DFT results

We ran DD-PBE0 on r2SCAN+rVV10 geometries on an anatase cell of 12 TiO$_2$ units with B occupying 3 of the Ti sites and 1 of the interstitial sites (most stable arrangement identified, P1 cell fully relaxed at 0 GPa) (remark: not checked against measurements) and found that its calculated energy band gap is 4.39 eV.
We ran r2SCAN meta-GGA on ZnO with 25% cation-site Cd doping in the layered-hexagonal (h-BN-type) phase, layers held planar (lattice-matched in plane to wurtzite (0001), biaxially strained by +1%, one SQS supercell (Zn$_{36}$Cd$_{12}$O$_{48}$)) (remark: the same calculation in HSE06 missed its lab check) and found that its calculated energy band gap (counting any defect levels) is 0.99 eV.
We ran GGA-PBEsol on HfO$_2$ + 12.5 at.% Ti (cation basis), orthorhombic Pbca, antipolar (in-plane lattice fixed to the polar phase's (001) plane at +2% biaxial strain, most stable orientation of this phase, one Hf$_{28}$Ti$_4$O$_{64}$ special quasirandom structure) (remark: not checked against measurements) and found that its calculated energy band gap (counting any defect levels) is 2.88 eV.
We ran r2SCAN+rVV10 on Pbcn-phase Hf$_{0.5}$Zr$_{0.5}$O$_2$ with Ti substituting 12.5% of the cations (in-plane lattice fixed to the polar phase's (111) plane at +2% biaxial strain, most stable orientation of this phase, one Hf$_{14}$Zr$_{14}$Ti$_4$O$_{64}$ special quasirandom structure) (remark: not checked against measurements) and found that its calculated energy band gap (counting any defect levels) is 3.71 eV.
When sulfur-substituted Zn$_{0.67}$Mg$_{0.33}$O in the wurtzite structure at an anion-site concentration of 2.08% (unstressed, one Zn$_{32}$Mg$_{16}$O$_{47}$S SQS, uniform polarity inversion across the flat-layer hexagonal state) is calculated with HSE06 on r2SCAN+rVV10 geometries, the calculated energy band gap (at the transition state) is 3.21 eV.
We ran HSE06 on r2SCAN+rVV10 geometries on Ho-substituted polar orthorhombic Hf$_{0.5}$Zr$_{0.5}$O$_2$ with Ho on 12.5% of cation sites and 3.12% of the O sites vacant to compensate it (relaxed lattice parameters and positions (zero stress), one Hf$_{14}$Zr$_{14}$Ho$_4$O$_{62}$ SQS, no configurational averaging) (remark: not checked against measurements; 4f levels left out) and found that its calculated energy band gap (counting any defect levels) is 5.31 eV.
We ran DD-PBE0 on r2SCAN+rVV10 geometries on a (101) superlattice of rutile TiO2 and SnO2 (3 and 1 cation planes in turn, stress-free, space group Pc) (remark: not checked against measurements; the rutile cell can't hold a distortion that may lower it) and found that its calculated energy band gap is 3.41 eV.
When Sn-doped tetragonal ZrO$_2$ (P42/nmc) with 6.25% of the cation sites substituted (in-plane lattice fixed to the polar phase's (001) plane at -2% biaxial strain, most stable orientation of this phase, one Zr$_{30}$Sn$_2$O$_{64}$ special quasirandom structure) is calculated with GGA-PBEsol (remark: not checked against measurements), the calculated energy band gap (counting any defect levels) is 3.88 eV.